Within r2SCAN+rVV10, Ba2(OH)4·3H2O (Pm, #6) is found to have an E_form of -1.53 eV/atom.